First-principles data

When 2H-WSe2 (P63/mmc) with As on 2.08% of the Se sites (6.7×10²⁰ cm⁻³) (bulk layered crystal, periodic array of neutral dopants, at the undoped r2SCAN+rVV10 lattice, no spin-orbit coupling) is calculated with LAK on r2SCAN+rVV10 geometries (remark: the same calculation in HSE06 missed its lab check; the sampled k-points may miss some valleys), the m*<sub>opt</sub> (undoped host + jellium, same hole concentration) is 0.830 m₀ and the bare plasma frequency ω<sub>p</sub> of the pristine host at equal hole density in a uniform neutralising background is 1.06 eV.

We ran r2SCAN on Ir on Mo's site in MoSi2 [I4/mmm] (remark: not checked against measurements) and found that its ΔE<sub>f</sub> relative to the most stable Ir site (Mo-rich limit set by E<sub>f</sub> = 0 for a native defect) is 1.68 eV, its ΔE<sub>f</sub> relative to the most stable Ir site (Si-rich limit set by E<sub>f</sub> = 0 for a native defect) is 0.00 eV and its E<sub>f</sub> − E<sub>f</sub>,min for Ir sites at mid-range chemical potentials is 0.00 eV.

We ran HSE06 on r2SCAN geometries on a Zn atom (bonded to 4 O at 1.93 to 2.02 Å) in amorphous GaZnO_x (Ga/Zn = 1/2) (non-defective cell, melt-quench realization 1) (remark: such values missed their lab check; a learned potential made the glass) and found that its ⁶⁷Zn quadrupolar coupling constant C_Q is 16.2 MHz.

When the reaction Rh(EtCp)(chd)(g) + 9/2 CH3CH(CH3)OH(g) → Rh(s) + 9/2 CH3C(CH3)O(g) + 13/2 C2H4(g) (chd: 1,3-cyclohexadiene) is calculated with ωB97M-V with measured sublimation enthalpies (remark: this method missed its lab check), the ΔH_298K for the reaction is 3.90 eV.

We ran PBE0-D3(BJ)/SMD//B3LYP-D4 with no outer waters on the aqueous conversion of [TiO(NH3)(H2O)4]²⁺ (octahedral, singlet) to [Ti(NH3)(OH)2(H2O)3]²⁺ (octahedral, singlet) (balanced by liquid water) (remark: not checked against measurements) and found that its ΔG° at 25 °C is 6.0 kJ mol⁻¹.

We ran RPBE on r2SCAN geometries on an extra Sb atom in amorphous Ta2N (relaxed from the largest voids, mean over sites) (remark: not checked against measurements; a learned potential made the glass; the glass settled further at some sites) and found that its solution energy relative to bulk Sb is 0.53 eV.

When a Si atom (bonded to 2 Cl, and to 2 Ni of the surface) of intact adsorbed SiH2Cl2 on bare NiAl(110) surface (surface concentration Γ = 1.08 nm⁻²) is calculated with RPBE ΔSCF on r2SCAN+rVV10 geometries (remark: not checked against measurements; partly dissociated, with a bond stretched by over 18%), the Si 2p3/2 core-level shift relative to Si bonded to 2 H and 2 Cl in gas-phase SiH<sub>2</sub>Cl<sub>2</sub> after adding the work function of the adsorbate-free surface is -2.67 eV.

We ran r2SCAN on an O atom (bonded to 3 Ga; 3.58 Å from the defect) at interstitial H (charge +1; as a hydroxyl; nearest metals In at 2.7 Å, In at 2.7 Å, Ga at 2.8 Å, In at 2.8 Å and In at 2.9 Å) in amorphous InGaO_x (In/Ga = 1/1) (remark: such values missed their lab check; a learned potential made the glass; includes a lasting rearrangement of the glass) and found that its ¹⁷O quadrupole coupling constant (C_Q) is 6.02 MHz and its η<sub>Q</sub> is 0.58.